Calculated properties

MnNiAs2S6 (C2) was studied in rev-vdW-DF2, where its crystal density equals 4.059 g/cc, its average nearest-neighbor distance equals 2.308 Å, its lattice parameter a equals 6.124 Å, its b-axis length equals 10.52 Å, its cell length c equals 6.142 Å and its β (conventional cell) equals 109.5 deg. YMnCo (Imma) (+2% biaxial strain in the (001) plane) was studied in vdW-DF-C09, where its net magnetic moment μ equals 0.8 Bohr magnetons per atom. Within r2SCAN+rVV10, HfS3 (P21/m) is found to have a volume per atom of 20 Å³ per atom. Ti2CaBaO6 (#225) (under biaxial strain of -0.75% in the (111) plane) was studied in PBEsol, where its ΔE vs. the undeformed cell equals 1.675 meV atom⁻¹ and its mean in-plane stress (negative in compression) equals -2.876 GPa. Al3NP2 (#156) (in the Ga3NP2 lattice) was studied in PBEsol (remark: doubtful: the gap is so narrow that the bands may be crossed or inverted), where its theoretical electronic band gap equals 0.1 eV. Cd4S3Te (#8) was studied in PBEsol, where its lattice parameter a equals 15.62 Å, its b-axis length equals 4.237 Å, its cell length c equals 7.303 Å, its crystal density equals 5.232 g/cc, its average nearest-neighbor distance equals 2.557 Å and its β (conventional cell) equals 117.8 deg. TiZrC2 (P4/mmm) (on the lattice of TiTaC2) was studied in PBE, where its N(E) within ~0.2 eV of EF equals 0.153 states/eV per atom and its average electron speed at the Fermi level equals 4.925 10⁵ m/s. Within PBE, Zn3CdMg2O6 (#156) (under biaxial strain of +3% in the (0001) plane, other dimensions fixed) is found to have an effective mass of electrons of 0.19 m_0.